compound & space group & case & theory & remark & aluminum-27 nuclear quadrupole coupling eQV_zz/h [MHz] & net spin within the atom's Voronoi cell [electrons] \\
\hline
alpha-Al2O3 & R-3c & Mg on Al's site, charge 0, spin 1/2, about C1 symmetry, nucleus: Al with 6 O at 1.85 to 1.95 Å, 1.94 Å from the atom with the most spin & r2SCAN on HSE06 geometries & - & 3.52 & -0.005 \\
wurtzite AlN & P63mc & P on Al's site, charge +1, spin 1/2, about Cs symmetry, nucleus: Al with 4 N at 1.88 to 1.90 Å, 5.18 Å from the atom with the most spin, mean of 2 alike & PBEsol on HSE06 geometries & this charge is never the stable one & 1.76 & 0.004 \\